Computed values

formula, space group, case, theory, remark, result
InCuGeSe4, "I-4, no. 82", hole self-trapping, r²SCAN+rVV10, no self-trapped carrier was found, trapping energy 0.00 eV
HfKS2F, "P2_1/m, no. 11", small electron polaron, r2SCAN, no self-trapped carrier was found, trapping energy 0.00 eV
rhombohedral LaOF, R-3m, self-trapped hole, r2SCAN, -, trapping energy 0.61 eV; level above valence band 2.17 eV; distortion energy 1.56 eV; hopping barrier 0.14 eV
Cu2InGaS4, I-4, self-trapped electron, r2SCAN, no self-trapped carrier was found, trapping energy 0.00 eV
ZrCuKSe3, "Cmcm, no. 63", hole self-trapping, r2SCAN, no self-trapped carrier was found, trapping energy 0.00 eV
Bi2NdO4Br, "P4/mmm, no. 123", small electron polaron, r2SCAN, no self-trapped carrier was found, trapping energy 0.00 eV
tetragonal perovskite strontium stannate, -, small electron polaron, r2SCAN, no self-trapped carrier was found, trapping energy 0.00 eV
foordite tin niobate, -, hole self-trapping, r2SCAN, -, trapping energy 0.26 eV; level above valence band 0.93 eV; distortion energy 0.67 eV; hopping barrier 0.09 eV
β-lutetium pyrosilicate, -, hole self-trapping, r2SCAN, -, trapping energy 0.83 eV; level above valence band 2.30 eV; distortion energy 1.47 eV
cadmium cyanamide (CdCN2), "R-3m, no. 166", small electron polaron, r2SCAN, -, trapping energy 0.07 eV; level below conduction band 1.22 eV; distortion energy 1.15 eV
Al2Ag2TeSe3, "C2, no. 5", hole self-trapping, r²SCAN+rVV10, no self-trapped carrier was found, trapping energy 0.00 eV
ordered In0.25Al0.75P, "P-43m, no. 215", small electron polaron, r2SCAN, no self-trapped carrier was found, trapping energy 0.00 eV